First-principles data

crystal	space group	system	theory	remark	result
ordered Ga0.875Al0.125As	F-43m, #216	Mo atom occupying a Ga lattice site, chemically ordered alloy, 4a site, 4 As neighbors, mean bond length 2.46 Å	DD-RSH-CAM	spin-orbit coupling matters here, and is left out; less sure for a partly filled d or f shell	(+/0) donor level above the valence band 0.97 eV; donor ionization energy (+/0) 0.74 eV; acceptor ionization energy (0/-) 1.34 eV; (0/-) acceptor level below the conduction band 0.37 eV
Al7BN8	Cm, #8	Sc atom occupying an Al lattice site, ordered-alloy cell, site 4b, N coordination number 4, mean interatomic distance to these N atoms 1.90 Å	G0W0@r²SCAN + r²SCAN relaxation energies	less sure for a partly filled d or f shell; a charge may not be stable; the carriers may be the host's own; the host's gap may be too narrow; not converged with the cell's size; not checked against measurements	(-/2-) double acceptor level above the valence band 5.12 eV
HfSiO4 (hafnium(IV) silicate)	I41/amd, #141	K atom occupying a Si lattice site	HSE	a charge may not be stable; the host's gap may be too narrow	(+/0) donor level above the valence band 2.41 eV; donor ionization energy (+/0) 4.84 eV; acceptor ionization energy (0/-) 2.50 eV; (0/-) acceptor level below the conduction band 4.74 eV
m-hafnium(IV) oxide	-	complex of a Nb atom occupying a Hf lattice site and a Ba atom occupying a Hf lattice site, lowest-energy configuration for each charge state	HSE	the pair may not be bound; not checked against measurements	(2-/3-) triple acceptor level above the valence band 5.06 eV; d(E_T − E_V)/dp, -2/-3 level 27 meV/GPa; pressure coefficient of the energy separation from the (-2/-3) level up to the CBM -27 meV/GPa
BN	F-43m	Bi on B's site	DD-RSH-CAM	spin-orbit coupling matters here, and is left out; not converged with the cell's size	(2+/+) double donor level above the valence band 3.30 eV; (2+/+) double donor level below the conduction band 3.24 eV; (+/0) donor level above the valence band 4.57 eV; donor ionization energy (+/0) 1.97 eV
Si-rich a-SiN:H (13% H) containing one added Ti atom	-	averaged over cells with only the lowest-energy site of each counted	r²SCAN	not checked against measurements; the glass is a bond-switching model; the guest binds to a flaw of the glass in some cells; charge or spin leaves the guest in some cells; an electronic state is unsure; inside a band	(4+/3+) transition level above the valence band -1.17 eV
ordered Hf0.5Zr0.5O2	Pc, #7	Sc atom occupying a Hf lattice site, net magnetization 2 μB (q = +1), 1 μB (q = 0)	HSE	the same atoms are lower as another defect; the host itself traps this carrier about as well	(+/0) donor level above the valence band 0.51 eV; donor ionization energy (+/0) 5.11 eV
monoclinic ZrO2	P21/c	Nb on Zr's site next to interstitial H, in its lowest form at each charge	DD-r²SCAN	not checked against measurements	(+/0) donor level above the valence band 4.04 eV; d(E_T − E_V)/dp, +1/0 level 0 meV/GPa; pressure coefficient of the energy separation from the (+1/0) level up to the CBM 2 meV/GPa
alpha-aluminum(III) oxide	-	As atom occupying an O lattice site	DD-RSH-CAM	an unsure finite-size correction; the carriers may be the host's own; a charge may not be stable; the host's gap may be too wide; this method missed its lab check	(6+/5+) transition level above the valence band 0.41 eV; (6+/5+) transition level below the conduction band 9.58 eV
wurtzite cadmium(II) selenide	-	Er atom occupying a Cd lattice site	r²SCAN+rVV10 with HSE06 band edges + a hydrogenic model with r²SCAN's band mass	spin-orbit coupling matters here, and is left out; this method missed its lab check; 4f levels left out	(+/0) donor level above the valence band 1.57 eV; donor ionization energy (+/0) 0.02 eV
bixbyite diindium trioxide	Ia-3, #206	Rh atom occupying an In lattice site, on In bonded to 6 O at 2.18 Å on average, magnetization 2 μB per cell at charge +2 and 1 μB per cell at charge +1	r²SCAN	the host itself traps this carrier about as well; this method missed its lab check	(2+/+) double donor level above the valence band 0.14 eV; (2+/+) double donor level below the conduction band 1.53 eV
ordered Mg0.125Zn0.875Se	F-43m, #216	Li atom occupying a Mg lattice site, chemically ordered alloy	HSE	the host's gap may be too narrow; not checked against measurements	(+/-) transition level above the valence band 0.14 eV; (+/-) transition level below the conduction band 2.36 eV
ordered In0.25Al0.75As	P-43m, #215	Au atom occupying an Al lattice site, chemically ordered alloy	G0W0@r²SCAN + r²SCAN relaxation energies	spin-orbit coupling matters here, and is left out; less sure for a partly filled d or f shell; not converged with the cell's size; not checked against measurements	(-/2-) double acceptor level above the valence band 1.28 eV
adjacent Mn_W–O_Se complex in free-standing monolayer 2H-WSe2	-	-	r²SCAN+rVV10 + SOC	such values missed their lab check	(-/2-) double acceptor level above the valence band 1.91 eV; (-/2-) double acceptor level below the conduction band -0.50 eV; (-1/-2) charge transition level relative to the vacuum level -3.18 eV
ordered In0.5Al0.5P	P-4m2, #115	Pd atom occupying an Al lattice site	DD-RSH-CAM	less sure for a partly filled d or f shell	(+/0) donor level above the valence band 0.32 eV; donor ionization energy (+/0) 2.05 eV; acceptor ionization energy (0/-) 0.82 eV; (0/-) acceptor level below the conduction band 1.55 eV; (-/2-) double acceptor level above the valence band 1.60 eV; (-/2-) double acceptor level below the conduction band 0.77 eV
ordered Mg0.25Zn0.75Se	P-43m, #215	Cu atom occupying a Zn lattice site, chemically ordered alloy	G0W0@r²SCAN + r²SCAN relaxation energies	less sure for a partly filled d or f shell; the host's gap may be too narrow; not converged with the cell's size; not checked against measurements	acceptor ionization energy (0/-) 1.28 eV
4H-carborundum	P63mc, #186	complex of a S atom occupying a C lattice site and a Ge atom occupying a Si lattice site, on the hexagonal C and hexagonal Si sites, net moment 1 μB at charge +1 and 0 μB at charge 0	DD-r²SCAN	the pair isn't bound at some charges	(+/0) donor level above the valence band 2.95 eV; donor ionization energy (+/0) 0.55 eV
rock-salt magnesium monoxide	-	complex of a N atom occupying an O lattice site and a N atom occupying an O lattice site, lowest-energy configuration for each charge state	r²SCAN	not checked against measurements	(2+/-) transition level above the valence band 1.43 eV; d(E_T − E_V)/dp, +2/-1 level -16 meV/GPa; pressure coefficient of the energy separation from the (+2/-1) level up to the CBM 77 meV/GPa
ordered Mg0.5Zn0.5Se	P-4m2, #115	P atom occupying a Mg lattice site, chemically ordered alloy	DD-RSH-CAM	-	(+/0) donor level above the valence band 2.21 eV; donor ionization energy (+/0) 1.55 eV; acceptor ionization energy (0/-) 2.82 eV; (0/-) acceptor level below the conduction band 0.93 eV
cubic scandium sesquioxide	-	Pt at an interstitial site	DD-RSH-CAM	a lower state may be missing; the guest may have taken a host atom's site; spin-orbit coupling matters here, and is left out; less sure for a partly filled d or f shell; the host's gap may be too wide; this method missed its lab check	(0/2-) transition level above the valence band 5.48 eV; (0/2-) transition level below the conduction band 1.80 eV
hexagonal gallium mononitride	-	complex of F at an interstitial site and a Ga vacancy defect, net magnetization 0 μB (q = -2), 1 μB (q = -3)	r²SCAN	one charge is never the lowest (negative U); this method missed its lab check	(2-/3-) triple acceptor level above the valence band 2.17 eV; (2-/3-) triple acceptor level below the conduction band 0.19 eV
germanium-I	-	complex of a S substitutional and a B substitutional, net magnetization 0 μB (q = +1), 1 μB (q = 0)	DD-r²SCAN	-	(+/0) donor level above the valence band 0.29 eV; donor ionization energy (+/0) 0.41 eV
Cu2O (red copper oxide)	Pn-3m, #224	Ir atom occupying a Cu lattice site	HSE	spin-orbit coupling matters here, and is left out; less sure for a partly filled d or f shell	(+/0) donor level above the valence band 0.45 eV; donor ionization energy (+/0) 1.58 eV; acceptor ionization energy (0/-) 1.44 eV; (0/-) acceptor level below the conduction band 0.59 eV
hexagonal germanium(IV) oxide	-	Mg atom occupying a Ge lattice site, m = 4 μB (q = +2) and 3 μB (q = +1), metastable geometry for q = +2 and +1	DD-r²SCAN	the same atoms are lower as another defect	(2+/+) double donor level above the valence band 1.88 eV; (2+/+) double donor level below the conduction band 5.94 eV